| compound | case | theory | remark | shortest bond length Al-Al [Å] | longest bond length Al-Al [Å] | bond length Al-O (to the adsorbate) [Å] |
|---|---|---|---|---|---|---|
| bare Al(111) | surface Al atom (bonded to 9 Al, and to O of the adsorbate; level with the adsorbate-free surface's top heavy atom; one of 2 alike) beside reacted NO (split into N (on Al) and O (on Al)), coverage 0.91 per nm² | r2SCAN+rVV10 | other products may be lower | 2.76 | 2.99 | 1.83 |